Simulation summary

We ran r²SCAN on a freestanding 3.11 nm thick membrane with (10-10) surface orientation, made of Re (P63/mmc) (26 atomic layers, both faces Re-terminated and cut 0.80 Å above the next layer, 300 K, current along [1-210], by projection on atomic spheres) and found that its layer-resolved ballistic conductance fraction (layer 1 from the top) is 6.0 %, its layer-resolved ballistic conductance fraction (layer 2 from the top) is 4.2 %, its layer-resolved ballistic conductance fraction (layer 3 from the top) is 4.3 %, its layer-resolved ballistic conductance fraction (layer 4 from the top) is 3.4 %, its layer-resolved ballistic conductance fraction (layer 5 from the top) is 3.5 % and its layer-resolved ballistic conductance fraction (layer 6 from the top) is 3.5 %.